Simulation summary

We ran RPBE on 6-atom Cu cluster on the Co(0001) surface (most favorable lying-down configuration) and found that its shortest Cu-Cu distance within the cluster is 2.53 Å, its shortest distance to a surface Co atom is 2.47 Å, its net Bader charge on the cluster is -0.14 e, its net Hirshfeld spin moment on the cluster is 0.3 μB and its adhesion energy against the free cluster frozen in this shape (positive if bound) is 7.09 eV. We ran r2SCAN+rVV10 on a 3-atom Cu cluster on Si(100)-(2×1), with one H on each dimer atom (lowest flat-lying form) (remark: the flat form isn't level) and found that its shortest Cu-Cu distance within the cluster is 2.34 Å, its shortest distance to a surface H atom is 1.68 Å, its net Bader charge on the cluster is 0.08 e, its net Hirshfeld spin moment on the cluster is 0.1 μB and its adhesion energy against the free cluster frozen in this shape (positive if bound) is 4.04 eV.